First-principles data

Formula	Case	Method	Remark	Result
amorphous InGaZnO4	O atom (bonded to 1 In and 2 Ga; to 2 In and 2 Ga without the defect; 2.21 Å from the defect) at an O vacancy (charge +2; the missing O was bonded to 1 In and 2 Ga; nearest metals Ga at 1.9 Å, Ga at 2.2 Å, In at 2.3 Å, Zn at 2.8 Å and Zn at 2.9 Å)	LAK on r2SCAN geometries	such values missed their lab check; a learned potential made the glass	C_Q(¹⁷O) 5.00 MHz
amorphous In-Zn oxide (In:Zn = 5:1)	O atom (bonded to 4 In; 2.63 Å from the defect) at interstitial H (charge -1; as a hydroxyl; nearest metals In at 2.4 Å, In at 2.6 Å, In at 2.6 Å, In at 2.9 Å and In at 3.0 Å)	HSE06 on r2SCAN geometries	such values missed their lab check; a learned potential made the glass; it may ionize in a larger cell; metals trap two of the electrons, and in HSE06 such forms are almost never as stable as charge +1; includes a lasting rearrangement of the glass	C_Q(¹⁷O) -2.75 MHz
amorphous In-Ga-Zn oxide (In:Ga:Zn = 4:2:3)	O atom (bonded to 1 In, 1 Ga and 2 Zn; 3.32 Å from the defect) at an O vacancy (charge +2; the missing O was bonded to 2 In and 1 Zn; nearest metals Zn at 2.0 Å, In at 2.4 Å, In at 2.6 Å, In at 3.1 Å and Zn at 3.1 Å)	HSE06 on r2SCAN geometries	such values missed their lab check; a learned potential made the glass	C_Q(¹⁷O) -4.17 MHz
amorphous In-Zn-O with In:Zn = 1:3	O atom (bonded to 1 In and 3 Zn; 2.73 Å from the defect) at interstitial H (charge -1; as H on metal; nearest metals Zn at 1.7 Å, Zn at 1.7 Å, Zn at 2.9 Å, In at 2.9 Å and Zn at 3.1 Å)	r2SCAN	such values missed their lab check; a learned potential made the glass; usually not the lowest form at this charge; the sign means little, as η is near 1	C_Q(¹⁷O) -2.40 MHz; quadrupolar asymmetry parameter ηQ 0.93
amorphous oxide with a metal composition of In:Ga:Zn = 2:1:1	O atom (bonded to 2 Ga and 1 Zn; 3.07 Å from the defect) at an O vacancy holding one H (charge -1; as H on metal; the missing O was bonded to 2 In and 1 Ga; nearest metals Ga at 1.5 Å, In at 1.7 Å, In at 2.3 Å, Ga at 3.8 Å and In at 3.9 Å)	LAK on r2SCAN geometries	such values missed their lab check; a learned potential made the glass; metals trap two of the electrons, and in HSE06 such forms are almost never as stable as charge +1; the sign means little, as η is near 1	C_Q(¹⁷O) 4.48 MHz
amorphous oxide with a metal composition of In:Ga:Zn = 2:2:1	O atom (bonded to 1 In and 2 Ga at 1.85 to 2.05 Å), defect-free, quenched sample 4	r2SCAN	such values missed their lab check; a learned potential made the glass	C_Q(¹⁷O) 6.93 MHz; quadrupolar asymmetry parameter ηQ 0.36
amorphous In-Ga-Zn oxide (In:Ga:Zn = 3:1:2)	O atom (bonded to 1 In, 1 Ga and 2 Zn; 2.76 Å from the defect) at interstitial H (charge +1; as a hydroxyl; nearest metals Zn at 2.3 Å, Zn at 2.4 Å, In at 2.6 Å, In at 2.6 Å and In at 2.8 Å)	r2SCAN	such values missed their lab check; a learned potential made the glass	C_Q(¹⁷O) -2.78 MHz; quadrupolar asymmetry parameter ηQ 0.86
amorphous In-Ga-Zn oxide (In:Ga:Zn = 10:1:1)	O atom (of a hydroxyl; neighbours Ga at 1.89 Å (which has 5 O), In at 2.18 Å (5 O); H at 0.976 Å; 0.98 Å from the defect) at interstitial H (charge -1; as a hydroxyl; nearest metals Zn at 2.3 Å, Ga at 2.4 Å, In at 2.6 Å, In at 2.6 Å and In at 2.9 Å)	LAK on r2SCAN geometries	such values missed their lab check; a learned potential made the glass; it may ionize in a larger cell; metals trap two of the electrons, and in HSE06 such forms are almost never as stable as charge +1; includes a lasting rearrangement of the glass; the sign means little, as η is near 1	C_Q(¹⁷O) -5.89 MHz; quadrupolar asymmetry parameter ηQ 0.95
amorphous Ga2O3	O atom (bonded to 3 Ga; 2.67 Å from the defect) at an O vacancy (charge 0; the missing O was bonded to 3 Ga; nearest metals Ga at 1.3 Å, Ga at 1.8 Å, Ga at 1.9 Å, Ga at 3.2 Å and Ga at 3.4 Å)	LAK on r2SCAN geometries	such values missed their lab check; a learned potential made the glass; includes a lasting rearrangement of the glass	C_Q(¹⁷O) 5.80 MHz
amorphous oxide with a metal composition of In:Ga:Zn = 5:1:6	O atom (bonded to 3 In and 1 Zn; 3.15 Å from the defect) at an O vacancy holding one H (charge +1; as H on metal; the missing O was bonded to 1 In and 3 Zn; nearest metals Zn at 1.8 Å, In at 2.1 Å, Zn at 2.4 Å, Zn at 2.4 Å and In at 3.6 Å)	r2SCAN	such values missed their lab check; a learned potential made the glass	C_Q(¹⁷O) 2.51 MHz; quadrupolar asymmetry parameter ηQ 0.33
amorphous In-Ga-O with In:Ga = 1:2	O atom (bonded to 2 In and 1 Ga; 2.96 Å from the defect) at an O vacancy (charge 0; the missing O was bonded to 4 In; nearest metals In at 1.9 Å, In at 2.1 Å, In at 2.2 Å, Ga at 3.3 Å and In at 3.6 Å)	r2SCAN	such values missed their lab check; a learned potential made the glass	C_Q(¹⁷O) 3.90 MHz; quadrupolar asymmetry parameter ηQ 0.65
amorphous Ga-Zn-O with Ga:Zn = 1:5	O atom (bonded to 4 Zn; 3.22 Å from the defect) at an O vacancy holding one H (charge +1; as H on metal; the missing O was bonded to 1 Ga and 2 Zn; nearest metals Ga at 1.9 Å, Zn at 2.0 Å, Zn at 2.6 Å, Zn at 2.8 Å and Zn at 2.9 Å)	r2SCAN	such values missed their lab check; a learned potential made the glass; includes a lasting rearrangement of the glass; the sign means little, as η is near 1	C_Q(¹⁷O) -2.40 MHz; quadrupolar asymmetry parameter ηQ 0.92